| Formula | Symmetry | System | Method | Remark | Result |
|---|---|---|---|---|---|
| rhombohedral NbTaLi2O6 | #146 | +1% [0001] uniaxial strain | DFT (PBE) | doubtful | electron band mass 1.50 m₀ |
| cubic SnTi3C4 | #215 | - | GFN1-xTB (tight binding) | - | G_Hill 38.11 GPa; isotropic Young's modulus in the Voigt–Reuss–Hill (VRH) scheme 106.7 GPa; elastic tensor component C11 214.5 GPa; elastic tensor component C12 159.1 GPa; elastic tensor component C44 47.19 GPa |
| Ge8SSe7 | Cm | - | rev-vdW-DF2 | - | directional harmonic mean hole mass ⟨1/m_h*⟩⁻¹ 0.405 m₀ |
| spinel Mg2GeO4 | - | - | MS2 | - | electron band mass 0.32 m₀ |
| tetragonal AlNO4 | #82 | - | DFT (PBEsol) | - | static ε_r 5 |
| orthorhombic HfZr3O8 | #25 | +3% [001] uniaxial strain | DFT (PBEsol) | - | directional harmonic mean hole mass ⟨1/m_h*⟩⁻¹ 1.231 m₀; elastic strain energy 7.943 meV atom⁻¹; axial stress under uniaxial loading (tensile positive) 7.741 GPa |
| rhombohedral ZrAl2SrO6 | #155 | - | SevenNet-l3i5 (machine-learned potential) | - | ΔH_f -3.0 eV per atom |
| Li2NbSe2 | P-4m2 | P-4m2 order with 67% unlike pairs | DFT (r2SCAN) | - | lattice constant a 4.159 angstrom; c 6.105 angstrom; mass per unit volume 4.164 g/cc; average nearest-neighbor distance 2.567 angstrom |